First-principles data

## CdAl₄As₄Se(112̄0) surface (#160), outermost layer CdAl₄As₄Se, subsurface CdAl₄As₄Se
r2SCAN results
offset of the empty surface band minimum below the bulk CBM: 0.46 eV
average surface stress (f_xx + f_yy)/2 (positive in tension): 0.7 N/m

## DyP₅(101̄) surface (#11), outermost layer P, subsurface DyP₂
r2SCAN results
specific surface energy: 0.8 J/m²

## c-boron nitride, Be_B–Be_B pair
HSE06 results
remark: shallow levels aren't counted
q_min (most negative stable charge): -2 e

## HfZrO₄ (HZO) (#7), Ga_Hf–Sr_Hf pair, an ordered alloy
r2SCAN results
remark: the host may rearrange around Ga_Hf–Sr_Hf(0); the host may rearrange around Ga_Hf–Sr_Hf(-1)
ε(0/1-) − E_v: 0.12 eV

## KPt₂S₃ (#166), point defect As_S, in the growth that favours it most
r2SCAN with HSE06 band edges results
defect formation energy at mid-gap: 1.29 eV

## BiF₅ (bismuth pentafluoride) (#87), point defect W_Bi
r2SCAN+rVV10 with HSE06 band edges results
remark: further charges may be stable
unpaired-spin count for q = +1: 0.00
unpaired-spin count for q = 0: 1

## monoclinic zirconium oxide, interstitial nickel diffusion, charge state 0
HSE06 results
remark: this method missed its lab check
migration barrier in the (1 0 0) plane: 1.65 eV

## zinc-blende indium(III) phosphide, O_P–Si_In pair
HSE06 results
ε(2+/0) − E_v: 0.79 eV
E_c − ε(2+/0): 0.56 eV

## BaTe2 (I4/mcm), interstitial H, in the growth that favours it most
r2SCAN+rVV10 with HSE06 band edges results
remark: further charges may be stable
defect formation energy at mid-gap: 1.79 eV

## monoclinic HfO2 (P21/c), Ca on Hf's site next to Lu on Hf's site
PBE0 results
remark: the host may rearrange around Ca_Hf–Lu_Hf(0); the host may rearrange around Ca_Hf–Lu_Hf(-1)
ε(0/1-) − E_v: 1.22 eV

## zinc-blende SiGe, B_Ge–Oᵢ pair, an ordered alloy
HSE06 results
net spin moment at charge -1: 0 μ_B

## ZnInGaO₄ (indium gallium zinc oxide) (#160), point defect Rh_Zn
r2SCAN with HSE06 band edges results
remark: further charges may be stable
unpaired-spin count for q = +3: 0.00
unpaired-spin count for q = +2: 1
unpaired-spin count for q = +1: 2
unpaired-spin count for q = 0: 1